| Crystal | Space group | System | Method | Remark | Surface energy [J/m2] |
|---|---|---|---|---|---|
| Ag2HgI4(101) | I-42m, No. 121 | film thickness 11.3 Å | GGA-PBEsol | - | 0.1 |
| Al2BAs3(010) | Imm2, No. 44 | film thickness 11.4 Å | GGA-PBEsol | - | 1.0 |
| Ag7Cu2 | C2/m | (100) surface, 4.3 Å film | PET-MAD-S 1.6 (machine-learned potential) | - | 1.2 |
| GdAlO3 perovskite | Pnma | (100) surface, 8.0 Å film | r²SCAN | - | 1.7 |
| NbMo8(110) | I4/mmm, No. 139 | film thickness 20.0 Å | HSE | doubtful: it includes the strain energy of another functional's geometry | 3.3 |
| BaSO4 | Pnma | (001) surface, 3.6 Å film | GGA-PBEsol | - | 0.4 |
| Hf2CoNi6(001) | C2/m, No. 12 | film thickness 17.8 Å | HISS | doubtful: it includes the strain energy of another functional's geometry | 2.5 |
| MgYPd2(110) | P4/mmm, No. 123 | film thickness 9.5 Å | HSE | doubtful: it includes the strain energy of another functional's geometry | 1.0 |